Calculations on the potassium selenide (110)/bismuth tantalate (010) heterointerface with r²SCAN+rVV10 with HSE06 band edges yield a valence band offset (film relative to the substrate) of 1.94 eV and a conduction band offset (film relative to the substrate) of 0.69 eV.